Crystal; Symmetry; Functional; Result
RbZnPuSe3; Cmcm; HSE06; calculated least direct gap 2.25 eV
barium gold tin antimonide (Ba2Au6SnSb); C2/m, #12; r2SCAN; "electrons per atom (filled shells, Ba 5p) 6.0; band centre from the Fermi level (filled shells, Ba 5p) -13.97 eV; electrons per atom (filled shells, Au 5d) 9.8; band centre from the Fermi level (filled shells, Au 5d) -4.53 eV; electrons per atom (filled shells, Sn 5s) 1.6; band centre from the Fermi level (filled shells, Sn 5s) -7.65 eV"
intermetallic ScNiIr2; P4/mmm, #123; r2SCAN; "nearest neighbours (Ni–Ir) 2.71 Å; nearest neighbours (Sc–Ir) 2.71 Å"
scandium hafnium silicide (ScHfSi4); Amm2, #38; r2SCAN; volume 16.5 Å³/atom